Computed values

Within HSEsol, Ga2TeS (P-3m1) (+2.25% shear strain between [1-100] and [0001]) is found to have a computed bandgap energy of 1.44 eV. Within mBEEF, Sr2OPo (P4/nmm, No. 129) is found to have a hole effective mass (harmonic mean over directions) of 0.720 m₀. ZnCu3O4 (Pm-3m, No. 221) was studied in vdW-DF-C09, where its V/N equals 9.3 Å3/atom. Within r2SCAN meta-GGA, Zn4SSe2Te (P-4m2, No. 115) is found to have a mass density of 5.166 g/cm^3, an avg. NN distance rNN of 2.448 Å, a cell parameter a of 4.052 Å, a unit-cell parameter c of 11.34 Å and an average nearest-neighbor distance at the 4-coordinate Zn site of 2.475 Å. Ga2Sb2TeS3Se2 (P1, No. 1) was studied in evGW@r2SCAN, where its computed minimum direct energy gap equals 2.670 eV. HfSi (Cmcm, No. 63) was studied in r2SCAN meta-GGA, where its intrinsic resistivity at 300 K equals 12.1 μΩ-cm. Within MS-PBEl, ZrAlB4 (Pmmm, No. 47) ((1,1) superlattice) is found to have a near-Fermi-level density of states (DOS, window half-width ≈ 0.4 eV) of 0.172 states/eV per atom. LuHf3Pd4 (Cm) was studied in HSE06 hybrid DFT, where its ΔEf equals -0.84 eV atom⁻¹.